DFT results

| Formula | Method | Remark | Result |
|---|---|---|---|
| largely disordered CuZr on top of a-ZrO<sub>2</sub>, with 4.5 interfacial O atoms per nm² | DFT (r2SCAN) | a learned potential made the glass | work function of the metal surface exposed by separating the interface 3.806 eV |
| 2D heterostructure PtSTe/Mo<sub>0.75</sub>W<sub>0.25</sub>S<sub>2</sub> | r2SCAN+rVV10 | - | binding energy E<sub>b</sub> 16.23 meV Å⁻²; interlayer distance 3.643 Å; interface dipole potential step -0.128 eV |
| V-ended 211 MAX-type V<sub>2</sub>AlC(0001)–Cd(0001) interface | r2SCAN+rVV10 | - | interfacial work of separation 2.58 J m-2; interfacial work of adhesion (bounded above by 2γ of the metal) 0.92 J m-2; contact angle (CA) 0 degrees; interfacial distance 2.45 Å |
| B2 PrMg(100) on top of tetragonal BaSrTi<sub>2</sub>O<sub>6</sub>(110) [perovskite (100)] | r2SCAN+rVV10 with HSE06 band edges | this method failed a lab check: a barrier's change between two metals on one substrate; 4f levels left out | electron Schottky barrier 0.06 eV; hole Schottky barrier 3.24 eV |